Simulation summary

HSE06-D3(BJ)//r2SCAN+rVV10 run on CuBr(110), reaction Cu(PMe3)* + PMe3(g) → Cu(PMe3)2* at a top Cu atom (originally bonded to 3 Br), 1.78 nm² cell (remark: not checked against measurements; a state may be metastable; the whole slab distorted, so it may not be the real surface) finished: energy of reaction for ligand uptake = -1.08 eV
rev-vdW-DF2//r2SCAN+rVV10 run on (1̄11) crystal plane of beta-phase ZrF₄, as a surface, reaction Zr(HCOO)2* + F* + HCOOH(g) → Zr(HCOO)3* + HF(g) at a top Zr atom (originally bonded to 6 F), in-plane supercell area: 1.80 nm2 (remark: not checked against measurements) finished: energy of reaction for ligand uptake = -0.06 eV
HSE06-D3(BJ)//r2SCAN+rVV10 run on CoCl2(10-14), reaction Co* + N2H4(g) → Co(N2H4)* at a top Co atom (originally bonded to 5 Cl), 1.49 nm² cell (remark: not checked against measurements) finished: energy of reaction for ligand uptake = -1.14 eV
RPBE//r2SCAN+rVV10 run on SrF2(111), reaction Sr(py)* + pyridine(g) → Sr(py)2* (py = pyridine) at a top Sr atom (originally bonded to 7 F), 1.29 nm² cell (remark: not checked against measurements; a state may be metastable; crowded by its periodic images) finished: energy of reaction for ligand uptake = 0.65 eV
r2SCAN+rVV10 run on GaF₃(011̄2) + 1 GaF₃ unit, reaction Ga* + NH3(g) → Ga(NH3)* at the added Ga atom (originally bonded to 6 F), in-plane supercell area: 2.01 nm2 (remark: not checked against measurements) finished: energy of reaction for ligand uptake = -1.79 eV
ωB97M-V//r2SCAN+rVV10 run on BaF₂ (111), reaction Ba(CH3)* + F* + Al(CH3)3(g) → Ba(CH3)2* + AlF(CH3)2(g) at a top Ba atom (originally bonded to 7 F), in-plane supercell area: 1.48 nm2 (remark: not checked against measurements) finished: energy of reaction for ligand uptake = 0.99 eV
r2SCAN+rVV10 run on fluorinated m-HfO₂(1̄11), F areal density 18.3 × 10¹⁴ cm⁻², reaction Hf* + CH3CN(g) → Hf(CH3CN)* at a top Hf atom (originally bonded to 6 F; already out on the surface, 6.3 Å from its lattice site), rebuilt surface structure, A_cell = 1.31 nm² (remark: not checked against measurements; the surface has many rebuilt forms, and lower ones may exist; the surface is metastable, as it has a lower form) finished: energy of reaction for ligand uptake = -1.37 eV
ωB97M-V//r2SCAN+rVV10 run on HfF4(100), reaction Hf(OiPr)2* + F* + iPrOH(g) → Hf(OiPr)3* + HF(g) at a top Hf atom (originally bonded to 6 F), 1.52 nm² cell (remark: not checked against measurements; a state may be metastable) finished: energy of reaction for ligand uptake = 0.62 eV